r2SCAN + harmonic transition-state theory gives O vacancy in the vicinity of the a-SiO2/a-HfO2 interface (model no. 2) (2.6 Å into the amorphous HfO2 from interface 1, total charge 0, reaction: the O vacancy + H2 → 2 H on its cations) (remark: one path at one site in one model; the products have a lower arrangement; only H's modes are counted; no tunnelling; not checked against measurements) a ratio of reverse rate constants for H and D, k_r(H)/k_r(D), at 125 °C of 1.0 and a ratio of reverse rate constants for H and D, k_r(H)/k_r(D), at 400 °C of 1.0.
r2SCAN + harmonic transition-state theory predicts that a normal Al-O bond in the near-interface region of Al2SiO5 on GaN(0001) (1.1 Å into the amorphous Al2SiO5 from interface 2, the N face, (000-1), of GaN against Al2SiO5, total charge 0, reaction: Al-O + H2 → Al-H + H-O) (remark: one path at one site in one model; the bonds that change differ from those named; the products have a lower arrangement; only H's modes are counted, with one too many at the saddle; no tunnelling; not checked against measurements) has a ratio of reverse rate constants for H and D, k_r(H)/k_r(D), at 125 °C of 1.0 and a ratio of reverse rate constants for H and D, k_r(H)/k_r(D), at 400 °C of 1.0.
r2SCAN + harmonic transition-state theory gives near-interface V_O, SiO2 on Si-strained Si0.5Ge0.5(001) (2.0 Å into the amorphous SiO2 from interface 1, total charge +1, reaction: among the atoms of Si-H-Si, a step that breaks Si-H and forms Si-Si and O-H) (remark: one path at one site in one model; a more direct path may be much lower; the products have a lower arrangement; only H's modes are counted; no tunnelling; not checked against measurements) a ratio of reverse rate constants for H and D, k_r(H)/k_r(D), at 125 °C of 4.6 and a ratio of reverse rate constants for H and D, k_r(H)/k_r(D), at 400 °C of 2.6.
r2SCAN + harmonic transition-state theory predicts that a Si dangling bond (backed by two Si and one O) near the interface of HfO2 on Si(001) (0.4 Å into the Si from interface 1, the upper (001) face of Si against HfO2, total charge 0, reaction: Si-H → bare Si + H in a nearby bond) (remark: one path at one site in one model; the products have a lower arrangement; only H's modes are counted, with one too many at the saddle; no tunnelling; the same calculation in HSE06 missed its lab check) has a ratio of reverse rate constants for H and D, k_r(H)/k_r(D), at 125 °C of 1.1 and a ratio of reverse rate constants for H and D, k_r(H)/k_r(D), at 400 °C of 1.0.
r2SCAN + harmonic transition-state theory predicts that a silicon dangling bond with O_2Ge back-bonds near the interface of a SiO2 layer on Ge(001) (1.1 Å into the amorphous SiO2 from interface 2, total charge 0, reaction: Si• + HCl → Si-Cl + H) (remark: one path at one site in one model; the products have a lower arrangement; only H's modes are counted, with one too many at the saddle; no tunnelling; not checked against measurements) has a ratio of reverse rate constants for H and D, k_r(H)/k_r(D), at 125 °C of 0.7 and a ratio of reverse rate constants for H and D, k_r(H)/k_r(D), at 400 °C of 0.8.
r2SCAN+rVV10 + harmonic transition-state theory predicts that a dangling bond on an O atom bonded to three Hf, near the interface between amorphous HfO2 and 1L WS2 (1.8 Å into the amorphous HfO2 from interface 1, total charge 0, reaction: O-H + H′2 → O-H′ + HH′) (remark: one path at one site in one model; an end point may not be fully relaxed; more than one step, with one saddle converged; the path dips below its end; only H's modes are counted; no tunnelling; not checked against measurements) has a ratio of reverse rate constants for H and D, k_r(H)/k_r(D), at 125 °C of 3.0 and a ratio of reverse rate constants for H and D, k_r(H)/k_r(D), at 400 °C of 2.5.